First-principles data

According to HSE06 on r²SCAN geometries, an O atom (bonded to 3 In and 1 Ga; 3.61 Å from the defect) at interstitial H (charge -1; as a hydroxyl; nearest metals Zn at 2.5 Å, Zn at 2.6 Å, Ga at 2.7 Å, Zn at 2.8 Å and Ga at 3.2 Å) in a-InGaZnO4 model prepared by cooling at 3 K/ps (remark: such values missed their lab check; a learned potential made the glass; metals trap two of the electrons, and in HSE06 such forms are almost never as stable as charge +1; includes a lasting rearrangement of the glass) has a ¹⁷O quadrupolar coupling constant C_Q of -2.30 MHz. At the DFT-r2SCAN level, an O atom (bonded to 1 Ga and 3 Zn; 2.84 Å from the defect) at an O vacancy (charge 0; the missing O was bonded to 2 In, 1 Ga and 1 Zn; nearest metals Ga at 1.5 Å, In at 1.9 Å, Zn at 2.0 Å, In at 2.6 Å and Ga at 3.0 Å) in amorphous oxide with a metal composition of In:Ga:Zn = 3:1:2 (remark: such values missed their lab check; a learned potential made the glass) shows a ¹⁷O quadrupolar coupling constant C_Q of -3.20 MHz and an EFG asymmetry parameter η of 0.71. At the DFT-r2SCAN level, an O atom (bonded to 2 In and 1 Ga; to 3 In and 1 Ga without the defect; 1.79 Å from the defect) at an O vacancy (charge +2; the missing O was bonded to 3 In; nearest metals In at 2.3 Å, In at 2.5 Å, In at 2.6 Å, In at 2.6 Å and Ga at 3.5 Å) in amorphous indium-gallium oxide (3:1 In:Ga) (remark: such values missed their lab check; a learned potential made the glass) shows a ¹⁷O quadrupolar coupling constant C_Q of 6.14 MHz and an EFG asymmetry parameter η of 0.63.